DFT results

crystal  symmetry  system  functional  remark  result
Hf3 O2 S2 Zr1  P3m1  -  DFT-PBEsol  -  E$_f$ -1.9 eV/atom
Cu2ZnTiS4  I-42m  -  PET-MAD-S 1.6 (machine-learned potential)  -  E$_f$ -0.9 eV/atom
Pt1 Ru2 Sc3  P4/mmm  -  SevenNet-0 (machine-learned potential)  -  polycrystalline shear modulus in the Voigt-Reuss-Hill approximation 32.22 GPa; Young's modulus E in the Hill approximation 90.44 GPa; C$_{11}$ 214.5 GPa; C$_{12}$ 131.2 GPa; C$_{13}$ 129.1 GPa; C$_{33}$ 198.6 GPa
Al2 Hf1 Ti1  P4/mmm  -  DFT (r2SCAN)  -  cell parameter a 4.096 Å; c lattice constant 4.139 Å; D$_{calc}$ 6.704 g/cm³; mean nearest-neighbour distance 2.896 Å
Ba2N2Br  C2/c  -0.8% uniaxial strain along [100]  DFT (r2SCAN)  -  maximum distance from Br to its first-shell neighbors 3.442 Å; mean ε$_{trans}$ 0.277 %
Al3 Ga1 Se1 Te5  Pm  fixed GaSb$_3$SeTe$_5$ cell  MN12-SX  -  computed direct band gap 1.222 eV
BaSrPd2Al4  Amm2  -  DFT-PBEsol  -  Θ$_D$ (elastic) 292.6 K
RbCaSbI6  P312  -0.75% biaxial strain in the (0001) plane  hybrid DFT (HSE06)  -  volume per atom 50 Å³ per atom
BaCoNiAs2  I-4m2  on the lattice of BaCoNiP2  DFT (r2SCAN)  -  N(E) within ~0.2 eV of E$_F$ 0.573 states/eV per atom; spin polarization ratio near the Fermi energy 10.61 %; highest spin magnetic moment among all atomic sites 1.123 Bohr magnetons
Al3 P2 Sb1  P3m1  uniaxial strain ε = -2.4% along [11$\bar{2}$0]  DFT (r2SCAN)  -  cell parameter a 4.027 Å; c lattice constant 9.963 Å; D$_{calc}$ 3.192 g/cm³; mean nearest-neighbour distance 2.408 Å; shortest Sb–neighbor distance in the first coordination shell 2.557 Å; maximum distance from Sb to its first-shell neighbors 2.652 Å
Hf3 O8 Ti1  Immm  -  DFT-PBEsol  without LO-TO splitting  top zone-centre optical mode 795 cm⁻¹
Cu3 Pt2  C2/m  -  DFT (r2SCAN)  -  intrinsic resistivity at 300 K 7 μΩ cm
NiAl2  Cmmm  -  DFT (r2SCAN)  -  volume per atom 13 Å³ per atom
Ce1 Mg1 Sn1  I4/mmm  biaxially strained by +1% in the (100) plane  DFT (r2SCAN)  -  magnetization M 0.4 μB/atom
Eu1 La1 Po2  P4/mmm  -  DFT (r2SCAN)  -  E$_f$ -1.6 eV/atom
RbK2NaI4  P2/m  -  DFT-PBEsol  -  frequency of the lowest Γ-point optical mode (negative values denote imaginary frequencies) 27.78 cm⁻¹; mean clamped-ion dielectric constant 3.044; isotropically averaged refractive index n(λ → ∞) 1.745